First-principles data

With r2SCAN+rVV10//rev-vdW-DF2, we obtain for CNC(CH2)NC on CN/Ru(0001) at a precoverage of 3.9 CN/nm² (1.02 nm² cell) (remark: the same calculation in rev-vdW-DF2 missed its lab check on clean surfaces; the layer rearranges into a higher form than its reference, and a lower one may exist) a formation energy w.r.t. CH4(g) + NH3(g) + H2(g) of 6.52 eV and a change in adsorption energy relative to the clean surface (positive = weaker binding) of 0.68 eV.
Calculations on TiCp2 adsorbed on Al-terminated Al3Ti(110) with optB88-vdW//rev-vdW-DF2 (remark: the same calculation in rev-vdW-DF2 missed its lab check; a bond is so stretched that an adsorbate may be little more than its pieces; some starts fell apart, so it may be short-lived) yield an E_f [reference phases: Ti(s), CH4(g), H2(g)] of 9.51 eV.